{"formula": "AlSe", "sg": "C2/m", "case": "sheet, 2 layers", "xc": "r2SCAN+D3(BJ)", "ionization energy [eV]": 5.20}
{"formula": "YAlO3", "sg": "R-3c", "case": "(11-20) surface, 10.5 Å film", "xc": "DFT-LDA", "ionization energy [eV]": 6.82}
{"formula": "(11-20)-oriented Li2ZrMoO6 surface", "sg": "No. 148", "case": "5.1 Å thin film", "xc": "DFT-LDA", "ionization energy [eV]": 7.26}
{"formula": "HfNiSi", "case": "thin film exposing the (110) face, thickness ≈ 10 Å, indices referred to the ordered cell, V substituted for the outermost Hf", "xc": "RPBE", "ionization energy [eV]": 4.47}
{"formula": "WSeTe", "sg": "No. 62", "case": "freestanding sheet, 1-layer-thick film", "xc": "DFT-LDA", "ionization energy [eV]": 5.07}
{"formula": "(010)-oriented In2GaAl2As5 surface", "sg": "No. 8", "case": "6.2 Å thin film", "xc": "HSE06@PBE", "ionization energy [eV]": 5.49}
{"formula": "Bi2Sb2SeTe5", "sg": "Pm", "case": "sheet, 1 layer", "xc": "PBE+D3(BJ)", "remark": "doubtful", "ionization energy [eV]": 5.30}
{"formula": "(10-10)-oriented wurtzite SiGe surface", "case": "H-terminated 16.9 Å slab", "xc": "DFT (r2SCAN)", "ionization energy [eV]": 4.40}
{"formula": "2H-tin disulfide", "sg": "No. 164", "case": "freestanding sheet, 1-layer-thick film", "xc": "DFT (r2SCAN)", "ionization energy [eV]": 7.08, "experiment": "SnS2 (P-3m1): ionisation energy 6.44 eV (single crystal, 300 K, slight surface contamination, possible band bending, XPS)"}
{"formula": "SnPtSe4", "sg": "No. 10", "case": "freestanding sheet, 1-layer-thick film", "xc": "PBE+D3(BJ)", "ionization energy [eV]": 5.42}
{"formula": "(110)-oriented Ge2N2O surface", "sg": "No. 36", "case": "14.8 Å thin film", "xc": "DFT-LDA", "ionization energy [eV]": 6.72}
{"formula": "boron nitride", "case": "B-site Sn in a sheet, sublattice concentration 1/16", "xc": "DFT-LDA", "remark": "doubtful", "ionization energy [eV]": 5.58}
{"formula": "(100)-oriented barium tritelluride surface", "sg": "No. 113", "case": "11.9 Å thin film", "xc": "hybrid DFT (HSE06)", "ionization energy [eV]": 5.41}
{"formula": "Ge6Te5S", "case": "freestanding sheet", "xc": "DFT-LDA", "ionization energy [eV]": 4.32}
{"formula": "γ-SnF2", "sg": "P41212", "case": "(101) surface, 8.6 Å film", "xc": "DFT-LDA", "ionization energy [eV]": 6.17}
{"formula": "(11-20)-oriented WAlN2 surface", "sg": "No. 156", "case": "6.0 Å thin film", "xc": "DFT (PBE)", "ionization energy [eV]": 3.83}